According to revTPSS, hexagonal iron telluride has a density of electronic states g(E) within roughly 0.2 eV on either side of the Fermi level of 0.983 states/eV per atom, a Fermi velocity averaged over the Fermi surface of 2.899 10⁵ m/s, a spin polarization P close to the Fermi level of -35.61 % and a largest on-site spin moment of 2.089 Bohr magnetons. Experimentally, FeTe (P4/nmm) has an ordered moment of 2 μB (for Fe).
At the r2SCAN level, trigonal MgCu₂SiO₄ [P3̄m1] (remark: doubtful) shows a density of electronic states g(E) within roughly 0.2 eV on either side of the Fermi level of 0.349 states/eV per atom.
According to LDA, hexagonal zinc silicon nitride (ZnSiN₂) [P6̄m2] (at a pressure of 4 GPa) has a density of electronic states g(E) within roughly 0.2 eV on either side of the Fermi level of 0.365 states/eV per atom and a Fermi velocity averaged over the Fermi surface of 3.598 10⁵ m/s.
According to revTPSS, tetragonal V₆Cu₂CO [P4/mmm] (under biaxial strain of +3% in the (001) plane) has a density of electronic states g(E) within roughly 0.2 eV on either side of the Fermi level of 1.032 states/eV per atom.
According to r2SCAN, Na2NiAs2 [Cmcm] has a density of electronic states g(E) within roughly 0.2 eV on either side of the Fermi level of 0.194 states/eV per atom.
At the WC level, delta′-LiAl3 [Pm-3m] shows a density of electronic states g(E) within roughly 0.2 eV on either side of the Fermi level of 0.315 states/eV per atom and a Fermi velocity averaged over the Fermi surface of 11.74 10⁵ m/s.
At the AM05 level, Co4Ni3Cu [Pmmm] (at 6 GPa) shows a density of electronic states g(E) within roughly 0.2 eV on either side of the Fermi level of 1.168 states/eV per atom, a spin polarization P close to the Fermi level of -70.79 % and a largest on-site spin moment of 1.581 Bohr magnetons.
At the r2SCAN level, MoRuN2 [P3m1] (at 20 GPa) shows a density of electronic states g(E) within roughly 0.2 eV on either side of the Fermi level of 0.648 states/eV per atom.
According to r2SCAN, tetragonal EuCo₂As₂ [I4/mmm] (remark: doubtful) has a density of electronic states g(E) within roughly 0.2 eV on either side of the Fermi level of 0.802 states/eV per atom and a spin polarization P close to the Fermi level of 42.96 %.
At the rSCAN level, WSi2 [P6/mmm] shows a density of electronic states g(E) within roughly 0.2 eV on either side of the Fermi level of 0.399 states/eV per atom.
At the PBEsol level, Zr2Hf3N5 [I4/mmm] shows a density of electronic states g(E) within roughly 0.2 eV on either side of the Fermi level of 0.313 states/eV per atom.
According to PBE, cubic hafnium nitride (HfN) [Fm3̄m] (in the TiN lattice) has a density of electronic states g(E) within roughly 0.2 eV on either side of the Fermi level of 0.248 states/eV per atom, a Fermi velocity averaged over the Fermi surface of 12.67 10⁵ m/s, a G_VRH of 257.0 GPa, a Hill-averaged Young's modulus of 672.9 GPa, an elastic tensor component C11 of 1338 GPa and an elastic tensor component C12 of 212.4 GPa. In the lab, unstrained HfN (rock salt, Fm-3m) shows a shear modulus of 174 GPa and a Young's modulus of 411 GPa.